Calculated properties

## beta-cristobalite SiO2 (I-42d, no. 122), +4.5% biaxial strain in the (100) plane
non-SCC DFTB (tight binding) results
energy relative to the unstrained cell: 21.36 meV/atom
mean in-plane stress, positive in tension: 5.187 GPa

## Sc3As2S (Immm, no. 71), -2% biaxial strain in the (100) plane
GGA-PBEsol results
energy relative to the unstrained cell: 9.859 meV/atom
mean in-plane stress, positive in tension: -4.309 GPa

## Cd8S6SeTe (R3m, no. 160), +2% uniaxial strain along [0001]
GGA-PBEsol results
energy relative to the unstrained cell: 2.124 meV/atom
uniaxial stress, positive in tension: 1.323 GPa

## BaPbLu4O8 (Amm2, no. 38), -3% biaxial strain in the (001) plane
r²SCAN results
energy relative to the unstrained cell: 19.65 meV/atom
mean in-plane stress, positive in tension: -7.356 GPa

## MgTe (R3m), +1% biaxial strain in the (0001) plane, other dimensions held
PET-OMat-S (machine-learned potential) results
energy relative to the unstrained cell: 1.599 meV/atom
mean in-plane stress, positive in tension: 0.736 GPa

## Cd2Zn4SeS5 (P1, no. 1), +1% uniaxial strain along [001]
PBEsol+D3 results
energy relative to the unstrained cell: 0.453 meV/atom
uniaxial stress, positive in tension: 0.711 GPa

## Na2PdH6 (Fm-3m, no. 225), +1% uniaxial strain along [001]
optB88-vdW results
energy relative to the unstrained cell: 0.125 meV/atom
uniaxial stress, positive in tension: 0.370 GPa

## rock-salt SnTe (Fm-3m, no. 225), +2% biaxial strain in the (111) plane
PET-OMat-S (machine-learned potential) results
energy relative to the unstrained cell: 3.904 meV/atom
mean in-plane stress, positive in tension: 0.883 GPa

## Mg2Ni4AsP3 (Amm2), +5.4% shear strain between [100] and [001]
MACE-MPA-0 (machine-learned potential) results
energy relative to the unstrained cell: 0.725 meV/atom
shear stress: 0.441 GPa

## In4Se3S (R3m), +2% biaxial strain in the (0001) plane
LDA results
energy relative to the unstrained cell: 5.545 meV/atom
mean in-plane stress, positive in tension: 1.572 GPa

## Mg2LaHgP3 (P6_3/mmc, no. 194), +2.4% uniaxial strain along [11-20]
GGA-PBEsol results
energy relative to the unstrained cell: 3.736 meV/atom
uniaxial stress, positive in tension: 2.373 GPa

## K3In2Br5 (I4/mmm, no. 139), +2.25% shear strain between [110] and [001]
PET-OMat-S (machine-learned potential) results
energy relative to the unstrained cell: 0.259 meV/atom
shear stress: 0.100 GPa

## V8Rh (I4/mmm, no. 139), +2.4% uniaxial strain along [001], other dimensions held
PET-OMat-S (machine-learned potential) results
energy relative to the unstrained cell: 6.327 meV/atom
uniaxial stress, positive in tension: 6.171 GPa

## cubic CaF2, +2.25% shear strain between [110] and [001]
vdW-DF3-opt1 results
energy relative to the unstrained cell: 0.717 meV/atom
shear stress: 0.771 GPa

## InGaAl4N3P3 (Cm, no. 8), -1.5% uniaxial strain along [100]
r²SCAN+D4 results
energy relative to the unstrained cell: 1.910 meV/atom
uniaxial stress, positive in tension: -2.591 GPa

## Li3TaO4 (C2/m, no. 12), +1% biaxial strain in the (001) plane
r²SCAN results
energy relative to the unstrained cell: 1.278 meV/atom
mean in-plane stress, positive in tension: 2.143 GPa

## SbNbO4 (Cmc2_1, no. 36), -0.8% biaxial strain in the (001) plane
r²SCAN results
energy relative to the unstrained cell: 1.285 meV/atom
mean in-plane stress, positive in tension: -1.847 GPa

## Ba3Sr4O7 (Immm, no. 71), -3.6% uniaxial strain along [001]
GGA-PBEsol results
energy relative to the unstrained cell: 9.086 meV/atom
uniaxial stress, positive in tension: -4.392 GPa

## SnGe4SSe4 (R3m), -1% uniaxial strain along [0001]
LDA results
remark: doubtful: it relaxed to a cell whose proportions differ from the given one's by over 8%
energy relative to the unstrained cell: 0.368 meV/atom
uniaxial stress, positive in tension: -0.524 GPa

## Ge2N2O (Cmc2_1, no. 36), +2% uniaxial strain along [010]
LDA results
energy relative to the unstrained cell: 2.266 meV/atom
uniaxial stress, positive in tension: 2.989 GPa

## In4GaP5 (I-4, no. 82), -3% uniaxial strain along [100]
GGA-PBEsol results
energy relative to the unstrained cell: 4.798 meV/atom
uniaxial stress, positive in tension: -2.056 GPa

## Al4C2SSe (I-4, no. 82), +3.6% shear strain between [100] and [001]
PET-OMat-S (machine-learned potential) results
energy relative to the unstrained cell: 5.929 meV/atom
shear stress: 3.261 GPa

## HfTiN2O (I4mm, no. 107), -0.8% biaxial strain in the (110) plane
GGA-PBEsol results
energy relative to the unstrained cell: 2.488 meV/atom
mean in-plane stress, positive in tension: -3.062 GPa

## Fr2RbH3 (I4/mmm, no. 139), -2% biaxial strain in the (100) plane
r²SCAN results
energy relative to the unstrained cell: 1.822 meV/atom
mean in-plane stress, positive in tension: -0.464 GPa